DFT (LDA) run on zinc-blende aluminium nitride, (110) facet, 6.2 Å thick layer finished: computed band gap Eg = 2.69 eV; vs lab value: bulk AlN (zincblende, F-43m): band gap 5.4 eV (indirect)